DFT results

1. ZnInGaO4 in R3m, Gd on Ga's site, ordered model, neutral, 1e20 defects/cm³: PBEsol (partly with r²SCAN force constants) + T-matrix and Boltzmann transport (remark: the same calculation in r2SCAN missed its lab check; the real, disordered material conducts heat much less well) avg. phonon-defect scattering rate (ΔM only, f = 0.5 THz) 0.010 ns⁻¹, avg. phonon-defect scattering rate (ΔM only, f = 1 THz) 0.19 ns⁻¹, avg. phonon-defect scattering rate (ΔM only, f = 1.5 THz) 1.2 ns⁻¹, avg. phonon-defect scattering rate (ΔM only, f = 2 THz) 4.0 ns⁻¹, avg. phonon-defect scattering rate (ΔM only, f = 3 THz) 12 ns⁻¹, avg. phonon-defect scattering rate (ΔM only, f = 4 THz) 38 ns⁻¹
2. wurtzite ZnO in P63mc, Sr on Zn's site, neutral, 1e20 defects/cm³: HSE06 (partly with r²SCAN force constants) + T-matrix and Boltzmann transport (remark: the same calculation in r2SCAN missed its lab check; the longest shear waves are probably too slow) avg. phonon-defect scattering rate (ΔM only, f = 0.5 THz) 0.0013 ns⁻¹, avg. phonon-defect scattering rate (ΔM only, f = 1 THz) 0.020 ns⁻¹
3. cubic aluminium arsenide, B_As, neutral charge state, spin moment 2 μ_B, defect density 1×10²⁰ cm⁻³: PBEsol (partly with r²SCAN force constants) + T-matrix and Boltzmann transport (remark: the same calculation in r2SCAN missed its lab check; leaves out scattering by the defect's spin or reorientation; rough, as its electronic state depends on the k-points; sensitive to a small gap between the defect's levels) avg. phonon-defect scattering rate (ΔM only, f = 0.5 THz) 0.014 ns⁻¹, avg. phonon-defect scattering rate (ΔM only, f = 1 THz) 0.23 ns⁻¹, avg. phonon-defect scattering rate (ΔM only, f = 1.5 THz) 1.2 ns⁻¹, avg. phonon-defect scattering rate (ΔM only, f = 2 THz) 4.7 ns⁻¹, avg. phonon-defect scattering rate (ΔM only, f = 3 THz) 38 ns⁻¹, avg. phonon-defect scattering rate (ΔM only, f = 4 THz) 85 ns⁻¹
4. 4H-carborundum, La_C, 4H, La substituting for C(h) in an off-center geometry, charge +2, 1 unpaired electron, [La_C] = 1e20 cm⁻³, free-carrier scattering not included: PBEsol (partly with r²SCAN force constants) + T-matrix and Boltzmann transport (remark: the same calculation in r2SCAN missed its lab check on dopants that give free carriers; leaves out scattering by the defect's spin or reorientation; from a small supercell, whose images affect the defect strongly; sensitive to a small gap between the defect's levels) avg. phonon-defect scattering rate (ΔM only, f = 2 THz) 2.4 ns⁻¹, avg. phonon-defect scattering rate (ΔM only, f = 3 THz) 23 ns⁻¹, avg. phonon-defect scattering rate (ΔM only, f = 4 THz) 260 ns⁻¹, avg. phonon-defect scattering rate (ΔM only, f = 6 THz) 160 ns⁻¹, avg. phonon-defect scattering rate (ΔM only, f = 8 THz) 67 ns⁻¹, avg. phonon-defect scattering rate (ΔM only, f = 12 THz) 85 ns⁻¹
5. zinc telluride in #216, H_Te, q = +1, H relaxed off-site to a vacancy–interstitial-like geometry, no electron–phonon scattering, defect density 1e20 cm⁻³: PBEsol (partly with r²SCAN force constants) + T-matrix and Boltzmann transport (remark: the same calculation in r2SCAN missed its lab check on dopants that give free carriers) avg. phonon-defect scattering rate (ΔM only, f = 0.5 THz) 0.088 ns⁻¹, avg. phonon-defect scattering rate (ΔM only, f = 1 THz) 1.5 ns⁻¹, avg. phonon-defect scattering rate (ΔM only, f = 1.5 THz) 10 ns⁻¹, avg. phonon-defect scattering rate (ΔM only, f = 2 THz) 36 ns⁻¹
6. beta-gallia, Na_Ga, neutral defects on octahedrally coordinated Ga sites at 1×10²⁰ cm⁻³: r²SCAN + T-matrix and Boltzmann transport (remark: this method missed its lab check; the longest shear waves are probably too slow; rough, as an atom is too loosely held to be harmonic) avg. phonon-defect scattering rate (ΔM only, f = 1 THz) 0.034 ns⁻¹
7. zinc blende ZnSe, Ge_Zn, electrically neutral, 1x10^20 defects/cc: r²SCAN + T-matrix and Boltzmann transport (remark: this method missed its lab check) avg. phonon-defect scattering rate (ΔM only, f = 0.5 THz) 0.00023 ns⁻¹, avg. phonon-defect scattering rate (ΔM only, f = 1 THz) 0.0054 ns⁻¹, avg. phonon-defect scattering rate (ΔM only, f = 1.5 THz) 0.062 ns⁻¹, avg. phonon-defect scattering rate (ΔM only, f = 2 THz) 0.49 ns⁻¹, avg. phonon-defect scattering rate (ΔM only, f = 3 THz) 0.64 ns⁻¹
8. rutile stannic oxide in #136, Be_Sn, q = -2, Be relaxed off-site, no electron–phonon scattering, defect density 1e20 cm⁻³: HSE06 (partly with r²SCAN force constants) + T-matrix and Boltzmann transport (remark: the same calculation in r2SCAN missed its lab check on dopants that give free carriers) avg. phonon-defect scattering rate (ΔM only, f = 1.5 THz) 0.58 ns⁻¹, avg. phonon-defect scattering rate (ΔM only, f = 2 THz) 1.8 ns⁻¹, avg. phonon-defect scattering rate (ΔM only, f = 3 THz) 9.2 ns⁻¹, avg. phonon-defect scattering rate (ΔM only, f = 4 THz) 29 ns⁻¹, avg. phonon-defect scattering rate (ΔM only, f = 6 THz) 63 ns⁻¹, avg. phonon-defect scattering rate (ΔM only, f = 8 THz) 33 ns⁻¹
9. aluminium antimonide in #216, Mo_Al, 1 × 10^20 defects per cm^3, each with charge +1 and 2 unpaired electrons, no phonon scattering by free carriers: PBEsol (partly with r²SCAN force constants) + T-matrix and Boltzmann transport (remark: the same calculation in r2SCAN missed its lab check on dopants that give free carriers; leaves out scattering by the defect's spin or reorientation) avg. phonon-defect scattering rate (ΔM only, f = 0.5 THz) 0.029 ns⁻¹, avg. phonon-defect scattering rate (ΔM only, f = 1 THz) 0.86 ns⁻¹, avg. phonon-defect scattering rate (ΔM only, f = 1.5 THz) 18 ns⁻¹, avg. phonon-defect scattering rate (ΔM only, f = 2 THz) 15 ns⁻¹, avg. phonon-defect scattering rate (ΔM only, f = 3 THz) 3.8 ns⁻¹
10. c-BN, Cu on B's site, charge -1, 1 unpaired electron, no free-carrier scattering, 1e20 defects/cm³: HSE06 (partly with r²SCAN force constants) + T-matrix and Boltzmann transport (remark: the same calculation in r2SCAN missed its lab check on dopants that give free carriers; leaves out scattering by the defect's spin or reorientation; rough, as its electronic state depends on the k-points; the force constants are rough) avg. phonon-defect scattering rate (ΔM only, f = 3 THz) 0.46 ns⁻¹, avg. phonon-defect scattering rate (ΔM only, f = 4 THz) 1.8 ns⁻¹, avg. phonon-defect scattering rate (ΔM only, f = 6 THz) 18 ns⁻¹, avg. phonon-defect scattering rate (ΔM only, f = 8 THz) 210 ns⁻¹, avg. phonon-defect scattering rate (ΔM only, f = 12 THz) 140 ns⁻¹, avg. phonon-defect scattering rate (ΔM only, f = 16 THz) 68 ns⁻¹